| compound | space group | case | functional | remark | bulk modulus [GPa] | lab value |
|---|---|---|---|---|---|---|
| Zn4GeSi3N8 | P-4 | - | PET-OMAD-S (machine-learned potential) | - | 195 | - |
| chalcopyrite InLiSe<sub>2</sub> | I-42d | - | PBE | - | 31 | - |
| AlIn<sub>3</sub>O<sub>6</sub> | R3 | - | PBEsol | - | 173 | - |
| B<sub>2</sub>TaZr | P4/mmm | - | MACE-MPA-0 (machine-learned potential) | - | 223 | - |
| AlInO<sub>3</sub> | Pm-3m | - | PBEsol | - | 195 | - |
| NbRh | P4/mmm | - | MACE-MPA-0 (machine-learned potential) | - | 213 | - |
| In<sub>3</sub>P<sub>2</sub>Sb | I-4m2 | - | PBEsol | - | 57 | - |
| ScIn3O6 | R3 | - | SevenNet-l3i5 (machine-learned potential) | - | 156 | - |
| CuCd2Zn3O6 | P3m1 | - | PET-OMat-S (machine-learned potential) | - | 110 | - |
| Al<sub>3</sub>AsPSb | P3m1 | - | MACE-MPA-0 (machine-learned potential) | - | 72 | - |
| trigonal Cd₃SSeTe | P3m1 | - | Stillinger-Weber (force field) | - | 50 | - |
| AlBa<sub>2</sub>O<sub>6</sub>Os | Fm-3m | - | PBEsol | not the ground state | 173 | - |
| HfSi5N8 | R-3m | - | GFN1-xTB (tight binding) | - | 223 | - |
| O<sub>6</sub>Pb<sub>2</sub>TiZr | P4/mmm | - | PBEsol | - | 179 | PbZr0.5Ti0.5O3 (alloy): bulk modulus = 76 GPa (ceramic, sample possibly porous) |
| Mg5S4Te | I4/m | - | SevenNet-l3i5 (machine-learned potential) | - | 66 | - |
| GaIn<sub>3</sub>Se<sub>4</sub> | P3m1 | - | MACE-MPA-0+D3(BJ) (machine-learned potential) | - | 31 | - |
| β-tin Si | - | - | SCC-DFTB (tight binding) | - | 147 | Si (Fd-3m): bulk modulus = 100 GPa (single crystal, 298 K, from single-crystal elastic constants) |
| Pb2MgSeTe2 | P3m1 | at 3 GPa | r2SCAN+D3(BJ) | - | 64 | - |
| LiOsO3 | R-3c | - | PBEsol | - | 188 | - |
| Sn2TiS3Se3 | P3m1 | - | MACE-MPA-0+D3(BJ) (machine-learned potential) | - | 33 | - |
| MoN<sub>2</sub>Ti | P-6m2 | - | PBEsol | - | 332 | - |
| ScGaO3 | R32 | - | SevenNet-l3i5 (machine-learned potential) | - | 181 | - |
| Au | Fm-3m | - | EAM (force field) | - | 181 | bulk modulus = 167 GPa (fcc, 298 K) |
| CdAgCu | Imma | - | PET-MAD-S 1.6 (machine-learned potential) | - | 89 | - |